Compound & System & Method & Remark & Result \\
\hline
gas-phase ligand exchange between Hf(CH3O)(CH3)3 and Al(CH3)3 to form Hf(CH3)4 and Al(CH3O)(CH3)2 & - & collision-limit rate theory on ωB97M-V//ωB97X-D3(BJ) & not checked against measurements; no saddle was found, and the real rate may be far lower & log10 of an upper bound on the high-pressure-limit rate coefficient in cm³ molecule⁻¹ s⁻¹ at 100 °C -17.4; log10 of an upper bound on the high-pressure-limit rate coefficient in cm³ molecule⁻¹ s⁻¹ at 200 °C -15.7; log10 of an upper bound on the high-pressure-limit rate coefficient in cm³ molecule⁻¹ s⁻¹ at 300 °C -14.5; log10 of an upper bound on the high-pressure-limit rate coefficient in cm³ molecule⁻¹ s⁻¹ at 400 °C -13.7 \\
gas-phase ligand exchange between Ti(CH3)2Br2 and Al(CH3)3 to form Ti(CH3)3Br and Al(CH3)2Br & - & collision-limit rate theory on CCSD(T)//ωB97X-D3(BJ) & not checked against measurements; no saddle was found, and the real rate may be far lower & log10 of an upper bound on the high-pressure-limit rate coefficient in cm³ molecule⁻¹ s⁻¹ at 100 °C -12.1; log10 of an upper bound on the high-pressure-limit rate coefficient in cm³ molecule⁻¹ s⁻¹ at 200 °C -11.3; log10 of an upper bound on the high-pressure-limit rate coefficient in cm³ molecule⁻¹ s⁻¹ at 300 °C -10.8; log10 of an upper bound on the high-pressure-limit rate coefficient in cm³ molecule⁻¹ s⁻¹ at 400 °C -10.5 \\
gas-phase ligand exchange between HfH3Cl and SiH4 to form HfH4 and SiH3Cl & - & collision-limit rate theory on r²SCAN-D4//ωB97X-D3(BJ) & not checked against measurements; no saddle was found, and the real rate may be far lower & log10 of an upper bound on the high-pressure-limit rate coefficient in cm³ molecule⁻¹ s⁻¹ at 100 °C -29.6; log10 of an upper bound on the high-pressure-limit rate coefficient in cm³ molecule⁻¹ s⁻¹ at 200 °C -25.3; log10 of an upper bound on the high-pressure-limit rate coefficient in cm³ molecule⁻¹ s⁻¹ at 300 °C -22.5; log10 of an upper bound on the high-pressure-limit rate coefficient in cm³ molecule⁻¹ s⁻¹ at 400 °C -20.5 \\
gas-phase ligand exchange between AlHCl2 and BH3 to form AlH2Cl and BH2Cl & - & collision-limit rate theory on CCSD(T)//ωB97X-D3(BJ) & not checked against measurements; no saddle was found, and the real rate may be far lower; the pair may be trapped as a complex & log10 of an upper bound on the high-pressure-limit rate coefficient in cm³ molecule⁻¹ s⁻¹ at 100 °C -17.3; log10 of an upper bound on the high-pressure-limit rate coefficient in cm³ molecule⁻¹ s⁻¹ at 200 °C -15.4; log10 of an upper bound on the high-pressure-limit rate coefficient in cm³ molecule⁻¹ s⁻¹ at 300 °C -14.2; log10 of an upper bound on the high-pressure-limit rate coefficient in cm³ molecule⁻¹ s⁻¹ at 400 °C -13.4 \\
gas-phase ligand exchange between HfH2F2 and BH3 to form HfH3F and BH2F & - & collision-limit rate theory on PW6B95-D3(BJ)//ωB97X-D3(BJ) & not checked against measurements; no saddle was found, and the real rate may be far lower; the pair may be trapped as a complex & log10 of an upper bound on the high-pressure-limit rate coefficient in cm³ molecule⁻¹ s⁻¹ at 100 °C -21.5; log10 of an upper bound on the high-pressure-limit rate coefficient in cm³ molecule⁻¹ s⁻¹ at 200 °C -18.8; log10 of an upper bound on the high-pressure-limit rate coefficient in cm³ molecule⁻¹ s⁻¹ at 300 °C -17.1; log10 of an upper bound on the high-pressure-limit rate coefficient in cm³ molecule⁻¹ s⁻¹ at 400 °C -15.8 \\
PtCl2(CO)2 + SiHCl → Pt(SiHCl2)Cl(CO)2 (insertion, gas phase) & - & collision theory for hard spheres 5 Å across & not checked against measurements; no saddle was found, and the real rate may be far lower; may be far slower at low pressure & log10 of an upper bound on the high-pressure-limit rate coefficient in cm³ molecule⁻¹ s⁻¹ at 100 °C -9.5; log10 of an upper bound on the high-pressure-limit rate coefficient in cm³ molecule⁻¹ s⁻¹ at 200 °C -9.5; log10 of an upper bound on the high-pressure-limit rate coefficient in cm³ molecule⁻¹ s⁻¹ at 300 °C -9.4; log10 of an upper bound on the high-pressure-limit rate coefficient in cm³ molecule⁻¹ s⁻¹ at 400 °C -9.4 \\
InF3 + CH3CH2OH → In(CH3CH2O)F2 + HF (gas-phase protonolysis) & - & collision-limit rate theory on r²SCAN-D4//ωB97X-D3(BJ) & the same calculation in ωB97M-V missed its lab check on rates; no saddle was found, and the real rate may be far lower; the pair may be trapped as a complex & log10 of an upper bound on the high-pressure-limit rate coefficient in cm³ molecule⁻¹ s⁻¹ at 100 °C -12.2; log10 of an upper bound on the high-pressure-limit rate coefficient in cm³ molecule⁻¹ s⁻¹ at 200 °C -11.7; log10 of an upper bound on the high-pressure-limit rate coefficient in cm³ molecule⁻¹ s⁻¹ at 300 °C -11.4; log10 of an upper bound on the high-pressure-limit rate coefficient in cm³ molecule⁻¹ s⁻¹ at 400 °C -11.2 \\
Al(OH)2Cl + H2O → Al(OH)3 + HCl (gas-phase protonolysis) & - & collision-limit rate theory on r²SCAN-D4//ωB97X-D3(BJ) & the same calculation in ωB97M-V missed its lab check on rates; no saddle was found, and the real rate may be far lower & log10 of an upper bound on the high-pressure-limit rate coefficient in cm³ molecule⁻¹ s⁻¹ at 100 °C -13.2; log10 of an upper bound on the high-pressure-limit rate coefficient in cm³ molecule⁻¹ s⁻¹ at 200 °C -12.5; log10 of an upper bound on the high-pressure-limit rate coefficient in cm³ molecule⁻¹ s⁻¹ at 300 °C -12.0; log10 of an upper bound on the high-pressure-limit rate coefficient in cm³ molecule⁻¹ s⁻¹ at 400 °C -11.7 \\
the gas-phase protolysis Al(OH)Cl2 + H2O → Al(OH)2Cl + HCl & - & collision-limit rate theory on ωB97M-V//ωB97X-D3(BJ) & this method missed its lab check on rates; no saddle was found, and the real rate may be far lower & log10 of an upper bound on the high-pressure-limit rate coefficient in cm³ molecule⁻¹ s⁻¹ at 100 °C -12.1; log10 of an upper bound on the high-pressure-limit rate coefficient in cm³ molecule⁻¹ s⁻¹ at 200 °C -11.5; log10 of an upper bound on the high-pressure-limit rate coefficient in cm³ molecule⁻¹ s⁻¹ at 300 °C -11.1; log10 of an upper bound on the high-pressure-limit rate coefficient in cm³ molecule⁻¹ s⁻¹ at 400 °C -10.8 \\
Ta(NH2)3F2 + NH3 → Ta(NH2)4F + HF (gas-phase protonolysis) & - & collision-limit rate theory on PW6B95-D3(BJ)//ωB97X-D3(BJ) & the same calculation in ωB97M-V missed its lab check on rates; no saddle was found, and the real rate may be far lower & log10 of an upper bound on the high-pressure-limit rate coefficient in cm³ molecule⁻¹ s⁻¹ at 100 °C -24.3; log10 of an upper bound on the high-pressure-limit rate coefficient in cm³ molecule⁻¹ s⁻¹ at 200 °C -21.1; log10 of an upper bound on the high-pressure-limit rate coefficient in cm³ molecule⁻¹ s⁻¹ at 300 °C -19.0; log10 of an upper bound on the high-pressure-limit rate coefficient in cm³ molecule⁻¹ s⁻¹ at 400 °C -17.5 \\
gas-phase abstraction Si(CH3)3(N(CH3)2) + Br → Si(CH2)(CH3)2(N(CH3)2) + HBr & - & collision-limit rate theory on PBE0-D3(BJ)//ωB97X-D3(BJ) & no saddle was found, and the real rate may be far lower & log10 of an upper bound on the high-pressure-limit rate coefficient in cm³ molecule⁻¹ s⁻¹ at 100 °C -15.2; log10 of an upper bound on the high-pressure-limit rate coefficient in cm³ molecule⁻¹ s⁻¹ at 200 °C -13.6; log10 of an upper bound on the high-pressure-limit rate coefficient in cm³ molecule⁻¹ s⁻¹ at 300 °C -12.6; log10 of an upper bound on the high-pressure-limit rate coefficient in cm³ molecule⁻¹ s⁻¹ at 400 °C -11.8 \\
gas-phase silyl group transfer between ScBr3 and SiHCl3 producing Sc(SiCl3)Br2 and HBr & - & collision-limit rate theory on PW6B95-D3(BJ)//ωB97X-D3(BJ) & not checked against measurements; no saddle was found, and the real rate may be far lower; an atom bridges the metal and another atom in the product & log10 of an upper bound on the high-pressure-limit rate coefficient in cm³ molecule⁻¹ s⁻¹ at 100 °C -29.7; log10 of an upper bound on the high-pressure-limit rate coefficient in cm³ molecule⁻¹ s⁻¹ at 200 °C -25.5; log10 of an upper bound on the high-pressure-limit rate coefficient in cm³ molecule⁻¹ s⁻¹ at 300 °C -22.8; log10 of an upper bound on the high-pressure-limit rate coefficient in cm³ molecule⁻¹ s⁻¹ at 400 °C -20.9 \\
RuHCl(CO)3 + H2 → RuH2(CO)3 + HCl (gas-phase protonolysis) & - & collision-limit rate theory on ωB97M-V//ωB97X-D3(BJ) & this method missed its lab check on rates; no saddle was found, and the real rate may be far lower & log10 of an upper bound on the high-pressure-limit rate coefficient in cm³ molecule⁻¹ s⁻¹ at 100 °C -19.1; log10 of an upper bound on the high-pressure-limit rate coefficient in cm³ molecule⁻¹ s⁻¹ at 200 °C -16.7; log10 of an upper bound on the high-pressure-limit rate coefficient in cm³ molecule⁻¹ s⁻¹ at 300 °C -15.1; log10 of an upper bound on the high-pressure-limit rate coefficient in cm³ molecule⁻¹ s⁻¹ at 400 °C -14.0 \\
gas-phase ligand exchange between Ti(CH3)2F2 and Al(CH3)3 to form Ti(CH3)3F and Al(CH3)2F & - & collision-limit rate theory on PBE0-D3(BJ)//ωB97X-D3(BJ) & not checked against measurements; no saddle was found, and the real rate may be far lower & log10 of an upper bound on the high-pressure-limit rate coefficient in cm³ molecule⁻¹ s⁻¹ at 100 °C -11.9; log10 of an upper bound on the high-pressure-limit rate coefficient in cm³ molecule⁻¹ s⁻¹ at 200 °C -11.2; log10 of an upper bound on the high-pressure-limit rate coefficient in cm³ molecule⁻¹ s⁻¹ at 300 °C -10.7; log10 of an upper bound on the high-pressure-limit rate coefficient in cm³ molecule⁻¹ s⁻¹ at 400 °C -10.4 \\
vapor-phase reaction of the amidinate Ir(Me-amd)(CO) with HI yielding IrH(Me-amd)I(CO) & Me-amd: N,N'-dimethylacetamidinate & collision theory for hard spheres 5 Å across & not checked against measurements; no saddle was found, and the real rate may be far lower; may be far slower at low pressure & log10 of an upper bound on the high-pressure-limit rate coefficient in cm³ molecule⁻¹ s⁻¹ at 100 °C -9.6; log10 of an upper bound on the high-pressure-limit rate coefficient in cm³ molecule⁻¹ s⁻¹ at 200 °C -9.6; log10 of an upper bound on the high-pressure-limit rate coefficient in cm³ molecule⁻¹ s⁻¹ at 300 °C -9.5; log10 of an upper bound on the high-pressure-limit rate coefficient in cm³ molecule⁻¹ s⁻¹ at 400 °C -9.5 \\
gas-phase ligand exchange Co(tmeda)Cl2 + SiH3N(CH3)2 → Co(N(CH3)2)(tmeda)Cl + SiH3Cl & tmeda: tetramethylethylenediamine & collision-limit rate theory on ωB97M-V//ωB97X-D3(BJ) & not checked against measurements; no saddle was found, and the real rate may be far lower & log10 of an upper bound on the high-pressure-limit rate coefficient in cm³ molecule⁻¹ s⁻¹ at 100 °C -23.5; log10 of an upper bound on the high-pressure-limit rate coefficient in cm³ molecule⁻¹ s⁻¹ at 200 °C -20.7; log10 of an upper bound on the high-pressure-limit rate coefficient in cm³ molecule⁻¹ s⁻¹ at 300 °C -18.8; log10 of an upper bound on the high-pressure-limit rate coefficient in cm³ molecule⁻¹ s⁻¹ at 400 °C -17.5 \\
vapor-phase oxidative addition (OA) step Pt(CH3)2 + GeH4 → PtH(GeH3)(CH3)2 & - & collision theory for hard spheres 5 Å across & not checked against measurements; no saddle was found, and the real rate may be far lower; may be far slower at low pressure & log10 of an upper bound on the high-pressure-limit rate coefficient in cm³ molecule⁻¹ s⁻¹ at 100 °C -9.5; log10 of an upper bound on the high-pressure-limit rate coefficient in cm³ molecule⁻¹ s⁻¹ at 200 °C -9.5; log10 of an upper bound on the high-pressure-limit rate coefficient in cm³ molecule⁻¹ s⁻¹ at 300 °C -9.4; log10 of an upper bound on the high-pressure-limit rate coefficient in cm³ molecule⁻¹ s⁻¹ at 400 °C -9.4 \\
RhHCl2 + H2 → RhH2Cl + HCl (gas-phase protonolysis) & - & collision-limit rate theory on r²SCAN-D4//ωB97X-D3(BJ) & the same calculation in ωB97M-V missed its lab check on rates; no saddle was found, and the real rate may be far lower; one step's saddle wasn't found in DFT; the pair may lose H2 instead; needs a change of spin, so may be far slower & common logarithm of an upper bound on the second-order rate constant in cm³/molecule/s (100 °C, singlet reaction path, infinite-pressure limit) -14.9; common logarithm of an upper bound on the second-order rate constant in cm³/molecule/s (200 °C, singlet reaction path, infinite-pressure limit) -13.6; common logarithm of an upper bound on the second-order rate constant in cm³/molecule/s (300 °C, singlet reaction path, infinite-pressure limit) -12.7; common logarithm of an upper bound on the second-order rate constant in cm³/molecule/s (400 °C, singlet reaction path, infinite-pressure limit) -12.1 \\
gas-phase ligand exchange between Rh(CH2CHCH2)(CO)2 and Ga(CH3)3 to form Rh(CH3)(CO)2 and Ga(CH2CHCH2)(CH3)2 & - & collision-limit rate theory on r²SCAN-D4//ωB97X-D3(BJ) & not checked against measurements; no saddle was found, and the real rate may be far lower & log10 of an upper bound on the high-pressure-limit rate coefficient in cm³ molecule⁻¹ s⁻¹ at 100 °C -30.3; log10 of an upper bound on the high-pressure-limit rate coefficient in cm³ molecule⁻¹ s⁻¹ at 200 °C -25.5; log10 of an upper bound on the high-pressure-limit rate coefficient in cm³ molecule⁻¹ s⁻¹ at 300 °C -22.4; log10 of an upper bound on the high-pressure-limit rate coefficient in cm³ molecule⁻¹ s⁻¹ at 400 °C -20.2 \\
gas-phase ligand exchange between HfH3F and AlH3 to form HfH4 and AlH2F & - & collision-limit rate theory on PW6B95-D3(BJ)//ωB97X-D3(BJ) & not checked against measurements; no saddle was found, and the real rate may be far lower; the pair may be trapped as a complex & log10 of an upper bound on the high-pressure-limit rate coefficient in cm³ molecule⁻¹ s⁻¹ at 100 °C -18.7; log10 of an upper bound on the high-pressure-limit rate coefficient in cm³ molecule⁻¹ s⁻¹ at 200 °C -16.7; log10 of an upper bound on the high-pressure-limit rate coefficient in cm³ molecule⁻¹ s⁻¹ at 300 °C -15.4; log10 of an upper bound on the high-pressure-limit rate coefficient in cm³ molecule⁻¹ s⁻¹ at 400 °C -14.4 \\
gas-phase abstraction Nb((CH3)3CN)(N(CH3)2)3 + OH → Nb((CH3)3CN)(CH3NCH2)(N(CH3)2)2 + H2O & - & collision theory for hard spheres 5 Å across & not checked against measurements; no saddle was found, and the real rate may be far lower & log10 of an upper bound on the high-pressure-limit rate coefficient in cm³ molecule⁻¹ s⁻¹ at 100 °C -9.3; log10 of an upper bound on the high-pressure-limit rate coefficient in cm³ molecule⁻¹ s⁻¹ at 200 °C -9.2; log10 of an upper bound on the high-pressure-limit rate coefficient in cm³ molecule⁻¹ s⁻¹ at 300 °C -9.2; log10 of an upper bound on the high-pressure-limit rate coefficient in cm³ molecule⁻¹ s⁻¹ at 400 °C -9.1 \\
gas-phase oxidative addition Rh(C2H4)Cp + HBr → RhH(C2H4)CpBr & - & collision theory for hard spheres 5 Å across & not checked against measurements; no saddle was found, and the real rate may be far lower; may be far slower at low pressure & log10 of an upper bound on the high-pressure-limit rate coefficient in cm³ molecule⁻¹ s⁻¹ at 100 °C -9.5; log10 of an upper bound on the high-pressure-limit rate coefficient in cm³ molecule⁻¹ s⁻¹ at 200 °C -9.5; log10 of an upper bound on the high-pressure-limit rate coefficient in cm³ molecule⁻¹ s⁻¹ at 300 °C -9.4; log10 of an upper bound on the high-pressure-limit rate coefficient in cm³ molecule⁻¹ s⁻¹ at 400 °C -9.4 \\
gas-phase reaction NiCl2 + CH3CH(CH3)OH → Ni(CH3CH(CH3)O)Cl + HCl & - & collision-limit rate theory on PBE0-D3(BJ)//ωB97X-D3(BJ) & the same calculation in ωB97M-V missed its lab check on rates; no saddle was found, and the real rate may be far lower & log10 of an upper bound on the high-pressure-limit rate coefficient in cm³ molecule⁻¹ s⁻¹ at 100 °C -16.4; log10 of an upper bound on the high-pressure-limit rate coefficient in cm³ molecule⁻¹ s⁻¹ at 200 °C -14.9; log10 of an upper bound on the high-pressure-limit rate coefficient in cm³ molecule⁻¹ s⁻¹ at 300 °C -13.9; log10 of an upper bound on the high-pressure-limit rate coefficient in cm³ molecule⁻¹ s⁻¹ at 400 °C -13.2 \\
gas-phase protolysis Co(tmeda)Cl2 + (CH3)2NNH2 → Co(CH3N(CH3)NH)(tmeda)Cl + HCl & tmeda: tetramethylethylenediamine & collision-limit rate theory on PW6B95-D3(BJ)//ωB97X-D3(BJ) & the same calculation in ωB97M-V missed its lab check on rates; no saddle was found, and the real rate may be far lower & log10 of an upper bound on the high-pressure-limit rate coefficient in cm³ molecule⁻¹ s⁻¹ at 100 °C -27.6; log10 of an upper bound on the high-pressure-limit rate coefficient in cm³ molecule⁻¹ s⁻¹ at 200 °C -24.1; log10 of an upper bound on the high-pressure-limit rate coefficient in cm³ molecule⁻¹ s⁻¹ at 300 °C -21.9; log10 of an upper bound on the high-pressure-limit rate coefficient in cm³ molecule⁻¹ s⁻¹ at 400 °C -20.3 \\
gas-phase ligand exchange between CuI and BCl3 to form CuCl and BCl2I & - & collision-limit rate theory on r²SCAN-D4//ωB97X-D3(BJ) & not checked against measurements; no saddle was found, and the real rate may be far lower & log10 of an upper bound on the high-pressure-limit rate coefficient in cm³ molecule⁻¹ s⁻¹ at 100 °C -18.8; log10 of an upper bound on the high-pressure-limit rate coefficient in cm³ molecule⁻¹ s⁻¹ at 200 °C -16.7; log10 of an upper bound on the high-pressure-limit rate coefficient in cm³ molecule⁻¹ s⁻¹ at 300 °C -15.3; log10 of an upper bound on the high-pressure-limit rate coefficient in cm³ molecule⁻¹ s⁻¹ at 400 °C -14.3 \\
gas-phase ligand exchange between RhCl3 and Ga(CH3)3 to form Rh(CH3)Cl2 and Ga(CH3)2Cl & - & collision theory for hard spheres 5 Å across & not checked against measurements; no saddle was found, and the real rate may be far lower; one step's saddle wasn't found in DFT; needs a change of spin, so may be far slower; the pair may be trapped as a complex & upper bound on log10(k∞/cm³ molecule⁻¹ s⁻¹) on the triplet surface at 100 °C -9.6; upper bound on log10(k∞/cm³ molecule⁻¹ s⁻¹) on the triplet surface at 200 °C -9.5; upper bound on log10(k∞/cm³ molecule⁻¹ s⁻¹) on the triplet surface at 300 °C -9.5; upper bound on log10(k∞/cm³ molecule⁻¹ s⁻¹) on the triplet surface at 400 °C -9.5 \\
the gas-phase protolysis Ti(NH2)3Cl + NH3 → Ti(NH2)4 + HCl & - & collision-limit rate theory on ωB97M-V//ωB97X-D3(BJ) & this method missed its lab check on rates; no saddle was found, and the real rate may be far lower & log10 of an upper bound on the high-pressure-limit rate coefficient in cm³ molecule⁻¹ s⁻¹ at 100 °C -23.0; log10 of an upper bound on the high-pressure-limit rate coefficient in cm³ molecule⁻¹ s⁻¹ at 200 °C -20.0; log10 of an upper bound on the high-pressure-limit rate coefficient in cm³ molecule⁻¹ s⁻¹ at 300 °C -18.0; log10 of an upper bound on the high-pressure-limit rate coefficient in cm³ molecule⁻¹ s⁻¹ at 400 °C -16.6 \\
In(NH2)2F + NH3 → In(NH2)3 + HF (gas-phase protonolysis) & - & collision-limit rate theory on ωB97M-V//ωB97X-D3(BJ) & this method missed its lab check on rates; no saddle was found, and the real rate may be far lower & log10 of an upper bound on the high-pressure-limit rate coefficient in cm³ molecule⁻¹ s⁻¹ at 100 °C -18.5; log10 of an upper bound on the high-pressure-limit rate coefficient in cm³ molecule⁻¹ s⁻¹ at 200 °C -16.5; log10 of an upper bound on the high-pressure-limit rate coefficient in cm³ molecule⁻¹ s⁻¹ at 300 °C -15.2; log10 of an upper bound on the high-pressure-limit rate coefficient in cm³ molecule⁻¹ s⁻¹ at 400 °C -14.3 \\
Hf(NH2)3F + NH3 → Hf(NH2)4 + HF (gas-phase protonolysis) & - & collision-limit rate theory on ωB97M-V//ωB97X-D3(BJ) & this method missed its lab check on rates; no saddle was found, and the real rate may be far lower & log10 of an upper bound on the high-pressure-limit rate coefficient in cm³ molecule⁻¹ s⁻¹ at 100 °C -26.5; log10 of an upper bound on the high-pressure-limit rate coefficient in cm³ molecule⁻¹ s⁻¹ at 200 °C -22.8; log10 of an upper bound on the high-pressure-limit rate coefficient in cm³ molecule⁻¹ s⁻¹ at 300 °C -20.3; log10 of an upper bound on the high-pressure-limit rate coefficient in cm³ molecule⁻¹ s⁻¹ at 400 °C -18.6 \\
the gas-phase ligand exchange Ta(CH3O)5 + Zn(C2H5)2 → Ta(C2H5)(CH3O)4 + Zn(C2H5)(CH3O) & - & collision-limit rate theory on r²SCAN-D4//ωB97X-D3(BJ) & not checked against measurements; no saddle was found, and the real rate may be far lower & log10 of an upper bound on the high-pressure-limit rate coefficient in cm³ molecule⁻¹ s⁻¹ at 100 °C -19.4; log10 of an upper bound on the high-pressure-limit rate coefficient in cm³ molecule⁻¹ s⁻¹ at 200 °C -17.2; log10 of an upper bound on the high-pressure-limit rate coefficient in cm³ molecule⁻¹ s⁻¹ at 300 °C -15.7; log10 of an upper bound on the high-pressure-limit rate coefficient in cm³ molecule⁻¹ s⁻¹ at 400 °C -14.6 \\
Sc(NH2)2Cl + NH3 → Sc(NH2)3 + HCl (gas-phase protonolysis) & - & collision-limit rate theory on CCSD(T)//ωB97X-D3(BJ) & the same calculation in ωB97M-V missed its lab check on rates; no saddle was found, and the real rate may be far lower; the pair may be trapped as a complex & log10 of an upper bound on the high-pressure-limit rate coefficient in cm³ molecule⁻¹ s⁻¹ at 100 °C -26.6; log10 of an upper bound on the high-pressure-limit rate coefficient in cm³ molecule⁻¹ s⁻¹ at 200 °C -22.9; log10 of an upper bound on the high-pressure-limit rate coefficient in cm³ molecule⁻¹ s⁻¹ at 300 °C -20.5; log10 of an upper bound on the high-pressure-limit rate coefficient in cm³ molecule⁻¹ s⁻¹ at 400 °C -18.8 \\
gas-phase ligand exchange between NbH3F2 and AlH3 to form NbH4F and AlH2F & - & collision-limit rate theory on CCSD(T)//ωB97X-D3(BJ) & not checked against measurements; no saddle was found, and the real rate may be far lower; the pair may be trapped as a complex & log10 of an upper bound on the high-pressure-limit rate coefficient in cm³ molecule⁻¹ s⁻¹ at 100 °C -13.9; log10 of an upper bound on the high-pressure-limit rate coefficient in cm³ molecule⁻¹ s⁻¹ at 200 °C -12.7; log10 of an upper bound on the high-pressure-limit rate coefficient in cm³ molecule⁻¹ s⁻¹ at 300 °C -11.8; log10 of an upper bound on the high-pressure-limit rate coefficient in cm³ molecule⁻¹ s⁻¹ at 400 °C -11.2 \\